{"compound": "YLuH₄", "space_group": "No. 123", "system": "(1+1) SL", "method": "r2SCAN+D3(BJ)-ATM", "energy of formation [eV/atom]": -0.81}
{"compound": "BeHg4S5", "space_group": "I-4", "method": "DFT (PBEsol)", "energy of formation [eV/atom]": -0.36}
{"compound": "TaNbCr₄C₄N₂", "space_group": "No. 44", "method": "DFT-LDA", "remark": "doubtful: it includes the strain energy of another functional's geometry", "energy of formation [eV/atom]": -0.45}
{"compound": "CsRb₂Na₃Bi₂", "space_group": "No. 166", "method": "PBEsol+D3(BJ)", "energy of formation [eV/atom]": -0.42}
{"compound": "WMoGe₂Si₂", "space_group": "No. 8", "method": "r2SCAN meta-GGA", "energy of formation [eV/atom]": -0.17}
{"compound": "Sn₃Ge₈Pb", "space_group": "No. 156", "method": "r2SCAN meta-GGA", "energy of formation [eV/atom]": 0.11}
{"compound": "KNbSe₂", "space_group": "No. 194", "method": "PET-OMat-S+D3(BJ) (machine-learned potential)", "energy of formation [eV/atom]": -1.05}
{"compound": "BaAu₂Ga", "space_group": "No. 166", "method": "SevenNet-l3i5 (machine-learned potential)", "energy of formation [eV/atom]": -0.60}
{"compound": "Zr₆CoSe₂", "space_group": "No. 189", "method": "r2SCAN meta-GGA", "energy of formation [eV/atom]": -0.78}
{"compound": "MoCu₂", "space_group": "No. 139", "method": "LDA+SOC", "remark": "doubtful: it includes the strain energy of another functional's geometry", "energy of formation [eV/atom]": 0.18}
{"compound": "LaPt₂In₂B", "space_group": "No. 123", "method": "HSE06 hybrid DFT", "energy of formation [eV/atom]": -0.60}
{"compound": "La2YGa", "space_group": "P4/mmm", "method": "PET-OMAD-S (machine-learned potential)", "energy of formation [eV/atom]": -0.32}
{"compound": "BaAuMg₂Si", "space_group": "No. 107", "method": "r2SCAN meta-GGA", "energy of formation [eV/atom]": -0.54}
{"compound": "TaCo2In", "space_group": "Fm-3m", "method": "MACE-MPA-0 (machine-learned potential)", "energy of formation [eV/atom]": -0.10}
{"compound": "In₂Al₃As₃Sb₂", "space_group": "No. 44", "method": "r2SCAN meta-GGA", "energy of formation [eV/atom]": -0.38}
{"compound": "NiIr3", "space_group": "Pm-3m", "method": "MACE-MPA-0 (machine-learned potential)", "energy of formation [eV/atom]": 0.07}